Calculated properties

| Compound | Space group | System | measured | Theory | Remark | Result |
|---|---|---|---|---|---|---|
| Pb₂P₂O₇ | P2₁/c | under biaxial strain of +3% in the (001) plane | - | GGA-PBE | - | total energy per atom referenced to zero strain 4.333 meV/atom; mean biaxial stress (tension positive) 1.245 GPa |
| Nb₄CN₂ | I4/mmm | under biaxial strain of +1.5% in the (001) plane | - | WC | - | mean density of states in a window of roughly ±0.2 eV centred on EF 0.479 states/eV per atom |
| CsCl-type MgAu | - | P = 4 GPa | MgAu (CsCl type (B2), Pm-3m) at ambient pressure: a = 3.266 Å | GGA-PBEsol | - | cell parameter a 3.215 angstrom; mass per unit volume 11.06 g/cm^3; average nearest-neighbor distance 2.784 angstrom; distance from magnesium to the closest atom in its first coordination shell 2.784 angstrom; maximum first-shell bond length around magnesium 2.784 angstrom; relative volume change -3.800 % |
| TaPtGe | P4/nmm | P = 6 GPa | - | LDA (VWN) | - | mean density of states in a window of roughly ±0.2 eV centred on EF 0.652 states/eV per atom |
| ordered CdS₀.₅Te₀.₅ | P3m1 | under biaxial strain of +1.5% in the (0001) plane | - | GGA-PBEsol | - | cell parameter a 4.402 angstrom; c-axis length 7.034 angstrom; mass per unit volume 5.407 g/cm^3; average nearest-neighbor distance 2.604 angstrom; distance from cadmium to the closest atom in its first coordination shell 2.520 angstrom; maximum first-shell bond length around cadmium 2.809 angstrom |
| Mn₃Sn | P6₃/mmc | under biaxial strain of -1% in the (0001) plane | - | GGA-PBEsol | doubtful | mean density of states in a window of roughly ±0.2 eV centred on EF 0.953 states/eV per atom; spin polarization ratio near the Fermi energy 22.42 % |
| In₂Al₅P₂As₅ | R3m | - | - | PBE+D3 | - | enthalpy of formation -0.44 eV atom⁻¹ |
| PbCaZrSnO₆ | F4̄3m | - | - | GGA-PBE | doubtful | direction-averaged hole mass mh (harmonic mean) 1.481 m_0 |